Calculated properties

Within DFT (r2SCAN), a Zn atom (neighbours O at 1.93, 1.98, 2.02 and 2.11 Å; nearest metal Ga at 2.75 Å; 2.3 Å from the defect) at interstitial H (charge +1; as a hydroxyl; nearest metals Zn at 2.3 Å, Zn at 2.6 Å, In at 2.7 Å, Ga at 2.7 Å and Zn at 2.7 Å) in amorphous InGaZnO4 quenched at 270 K/ps (remark: not checked against measurements; a learned potential made the glass; without the cell's charged background, about 0.2 eV higher per unit of positive charge; with the core hole its sign may differ) is found to have an initial-state chemical shift of the Zn 1s binding energy from its mean in the defect-free film of 0.47 eV and an initial-state Zn 1s core-level shift (CLS) from the same atom's binding energy in the pristine structure of 0.41 eV.

A Si dangling bond (backed by two Si and one Ge, a centre of the Pb family) near the interface of SiO2/Si0.5Ge0.5(001) interface with the Si0.5Ge0.5 strained to Si (0.9 Å into the Si0.5Ge0.5 from interface 1, total charge 0, reaction: Si• + HF → Si-F + H) was studied in RPBE (remark: one path at one site in one model; an end point may not be fully relaxed; not checked against measurements), where its reaction energy ΔEr with non-interacting reactants and non-interacting products equals 0.58 eV.

The band of the Si-O stretch of OH bonded to Hf and Si (mixed with the Si-O stretch of OH bonded to Ga and Si; one mode per cell) at the reacting site after the step Ga-O-H* + HfCl4 → Ga-O-HfCl3* + HCl (earlier: GaMe3 binds at O-H and loses Me as CH4, then H2O replaces the grafted group's Me with OH, releasing CH4 (twice)) on α-cristobalite SiO2(101) slab bearing 4.9 single silanols (≡Si-OH) per square nanometer of surface (simulation cell of 1.6 nm²) was studied in rev-vdW-DF2 (remark: such values missed their lab check in r2SCAN+rVV10; the product may have lower forms), where its harmonic vibrational frequency equals 814 1/cm.

Within DD-PBE0 on HSE06 geometries, the N-Ta pair (N_i–Ta_Hf) in m-hafnium dioxide (charge +1, spin 1/2, about C1 symmetry, nucleus: N with 1 O at 1.34 Å, 1 Ta at 2.10 Å and 2 Hf at 2.20 to 2.44 Å, part of the defect and with the most spin) (remark: this charge is never the stable one) is found to have an a_iso(¹⁴N) of 16.1 MHz, an axial part b of the ¹⁴N hyperfine interaction (A∥ = a_iso + 2b) of 28.9 MHz, a CQ(¹⁴N) of -4.77 MHz and a local spin population from Voronoi analysis of 0.538 electrons.

SiH2I2 on F-covered, Si-terminated TiSi2(111) (C54 phase, F coverage 15.4 nm⁻²) (A = 1.36 nm²) was studied in RPBE//rev-vdW-DF2 (remark: the same calculation in rev-vdW-DF2 missed its lab check on clean surfaces; the surface itself rearranges; the layer rearranges into a lower form than its reference; the layer has a lower arrangement that the search missed; may include a further rebuilding of the surface), where its adsorption energy, with more negative values meaning stronger binding equals 0.23 eV.

Within binary-encounter-Bethe (BEB) theory on G0W0 levels//ωB97X-D3(BJ), gaseous HfCl3(O2CH) (name: trichloro(formato)hafnium) (remark: not checked against measurements) is found to have a maximum total electron-impact ionization cross section of 18.4 Å² and an electron ionization (EI) cross-section peak energy of 78 eV.

Within HSE06-D3(BJ) on r²SCAN+rVV10 geometries, a bilayer of GaSe-type GaInS2 (S-Ga-In-S from the bottom) on SnSe2 in AbC AccA stacking (stacking written from the bottom layer up, anion sites capitalized, lattice mismatch fully accommodated by strain) (remark: not checked against measurements) is found to have an electrostatic potential step Δφ across the slab (vacuum above minus below) of -351.1 mV.

Within DFT (r2SCAN), a vacancy of O next to a vacancy of Zr in HfZrO4 in Pc (on the O site with 2 Hf + 1 Zr neighbours at a mean 2.11 Å, net spin 1 μB at charge +1 and 0 μB at charge 0, in a metastable form at charge 0) (remark: such values missed their lab check) is found to have an effective phonon frequency ħΩ for charge state +1 in the +1/0 configuration coordinate diagram of 34 meV, a structural relaxation energy of the q = 0 state from the atomic positions of the q = +1 state of 1.46 eV, a HR factor, q = 0, starting at the q = +1 geometry of 35, an effective phonon frequency ħΩ for charge state 0 in the +1/0 configuration coordinate diagram of 37 meV and a FWHM at 0 K of the luminescence from electron capture by a centre of charge +1 of 0.59 eV.

Within DFT (r2SCAN), an In atom (bonded to 6 O at 2.09 to 2.36 Å) in amorphous In-Zn oxide (In:Zn = 2:1) (defect-free, quenched sample 8) (remark: such values missed their lab check, which had only other elements; a learned potential made the glass) is found to have a ¹¹⁵In nuclear quadrupole coupling constant (C_Q) of -125 MHz and an EFG tensor asymmetry of 0.48.

Within RPBE//rev-vdW-DF2, the reaction NiCp2* → Ni(Cp)* + (Cp)* on Ni/Si-terminated NiSi(111) precovered with 2.6 N(CH3)2 per nm² (1.54 nm² cell) (remark: only an estimate, as no saddle converged; the clean surface's value is doubtful) is found to have a change in apparent activation energy relative to the clean surface, both measured from the gas phase of 1.38 eV.

Within DFT (r2SCAN), (100) cleavage through a layer of substitutional Si on Mo sites in cubic Mo (molybdenum) in #229 (Γ_Si = 2.52 nm⁻² (1 per 4 primitive 2D cells), cell charge q = 0, cut between atomic planes spaced by 1.58 Å, post-cleavage state with Si on the geometry-optimized surface) (remark: r2SCAN probably overstates the clean faces' magnetism) is found to have a vacuum work function (of the face with Si) of 3.70 eV.

One CO2 molecule in GeS2 in non-crystalline form was studied in r²SCAN+rVV10 (remark: not checked against measurements; a learned potential made the glass; in some cells the barrier is only a lower bound for its path), where its permeation energy barrier ΔE_perm (top of the easiest pathway through the glass, with the free gas as zero), median value for 5 cells equals 0.28 eV and its median ZPE-corrected permeation barrier over 5 cells, from the free gas to the highest point of the easiest path through the amorphous network equals 0.30 eV.

a bilayer of GaSe-type GaInSe2 (Se-Ga-In-Se from the bottom) midway between AbbA BccB and AbbA CaaC stacking (registry given bottom first, anions in caps) was studied in optB86b-vdW (remark: not checked against measurements; sensitive to the choice of valence shells), where its ΔE_stack w.r.t. AbbA BccB equals 19.10 meV per unit cell and its van der Waals gap (distance between facing atomic planes) equals 3.238 Å.

gas-phase ligand exchange between Co(CH2CHCH2)(CO)3 and SiH2I2 to form CoI(CO)3 and SiH2ICH2CHCH2 was studied in transition-state theory with Eckart tunneling on ωB97M-V//ωB97X-D3(BJ) (remark: not checked against measurements; needs a change of spin, so may be far slower; another path, which needs no crossing of spins, may set the rate), where its log10 of the per-collision reaction probability at 100 °C for the triplet pathway in the high-pressure limit equals -18.9, its log10 of the per-collision reaction probability at 200 °C for the triplet pathway in the high-pressure limit equals -15.9, its log10 of the per-collision reaction probability at 300 °C for the triplet pathway in the high-pressure limit equals -13.9 and its log10 of the per-collision reaction probability at 400 °C for the triplet pathway in the high-pressure limit equals -12.4.

the complexation of aqueous [MoO2(C2HO4)2(H2O)] by C2H2O4 to form [MoO2(C2HO4)2(C2H2O4)] with loss of H2O (ligand, in any protonation state: oxalate) was studied in r²SCAN-D4/SMD//B3LYP-D4 with 12 explicit outer waters (remark: not checked against measurements, and ωB97M-V/SMD's mean absolute error on binding constants is 2.5 log units), where its log Keq at 25 °C equals -7.2.

Within rev-vdW-DF2, the reaction H2* → 2 H* on Ru(10-15) precovered with 1.2 cymene per nm² (1.69 nm² cell, cymene: p-cymene) (remark: not checked against measurements; an adsorbed state may be short-lived; it may split as it lands) is found to have a ΔE of reaction with adsorbates at infinite separation of -1.09 eV.